1. zinc-blende BeSe (F-43m, no. 216), Te dopant on a Be site, 1/27 substitution: PET-OMat-S (machine-learned potential) substitutional energy 5.06 eV
2. La2TiIr4Ge3 (C222), Mn substituting for Ir (site 1 of 3), 1 in 12: r2SCAN+rVV10 substitutional energy 0.87 eV
3. Mg12AuIn3 (P4/mmm, no. 123), Cd dopant on an In site (site 1 of 2), 1/6 substitution: DFT-HSE06 substitutional energy 0.22 eV
4. CaAgRhH6 (F-43m, no. 216), Na dopant on a Ca site, 1/8 substitution: DFT-PBEsol substitutional energy 3.55 eV
5. TiAu4 (C2/m, no. 12), Bi dopant on a Ti site, 1/6 substitution: r2SCAN+rVV10 (remark: doubtful: it includes the strain energy of another functional's geometry) substitutional energy 2.49 eV
6. wurtz-stannite MgCu2SiSe4, B dopant on a Cu site, 1/8 substitution: r2SCAN+SOC (remark: doubtful: it includes the strain energy of another functional's geometry) substitutional energy 3.37 eV
7. GeSb2Te4 (R3m, no. 160), Ag dopant on a Sb site (site 2 of 2), 1/8 substitution: rVV10 substitutional energy 0.60 eV
8. Ba2Au4AgSi3 (C222, no. 21), Zn dopant on a Si site (5-fold site), 1/9 substitution: DFT-HSE06 substitutional energy -0.38 eV
9. Ru2PtNiAl4 (P4mm, no. 99), Mn dopant on a Ru site (14-fold site), 1/8 substitution: DFT-r2SCAN substitutional energy 0.61 eV
10. fcc Cu, substitutional Bi dopant, 1/27 substitution: N12 (remark: doubtful) substitutional energy 1.22 eV
11. Li2SnGeS4 (Cm, no. 8), Ga dopant on a Ge site, 1/4 substitution: DFT-PBEsol substitutional energy 0.08 eV
12. NaBGeO4 (I-4, no. 82), Pb dopant on a Na site, 1/8 substitution: WC (remark: doubtful: it includes the strain energy of another functional's geometry) substitutional energy 4.65 eV